DFT results

| Crystal | Space group | Method | Result | measured |
|---|---|---|---|---|
| Ca7SnGe2N2 | Cmmm | r2SCAN meta-GGA | mass density 3.47 g/cm3 | - |
| cubic CsUSe3 | Pm-3m, cubic | r²SCAN+rVV10 | net magnetic moment μ 0.00 μB per atom | - |
| tetragonal Fe5Si3 | I4/mcm, tetragonal | r2SCAN meta-GGA | net magnetic moment μ 0.00 μB per atom | Fe5Si3 (D8_8 (Mn5Si3 type), P63/mcm): saturation moment per atom 0.606 μB (0 K) |
| tetragonal BaCu4SeS2 | P4/mmm, tetragonal | r2SCAN meta-GGA | in-plane (ab) hole effective mass 0.68 mₑ; hole effective mass along the c axis 8.3 mₑ | - |
| CsCo2P2 | I4/mmm | r2SCAN meta-GGA | shear modulus 45.2 GPa; Young modulus 109 GPa; ν 0.21; mass density 5.28 g/cm3; bulk modulus 60.1 GPa; universal anisotropy index (5G_V/G_R + K_V/K_R − 6) 0.55 | - |
| tetragonal Ca5Au3 | I4/mcm, tetragonal | r2SCAN meta-GGA | distance between nearest gold atoms 2.84 Å; d_NN(Ca–Au) 3.05 Å | - |
| CsAcTiS4 | P21/m | r²SCAN+rVV10 | electron effective mass along b 1.2 mₑ; effective electron mass at 2° to the c direction 4.0 mₑ; effective mass of electrons at an angle of 2° to the normal of the (100) plane 9.7 mₑ | - |
| triclinic Fr3SbH2 | P-1, triclinic | r²SCAN+rVV10 | E_hull 7 meV/atom; mass density 5.65 g/cm3; ΔE_f with SOC -0.339 eV atom⁻¹ | - |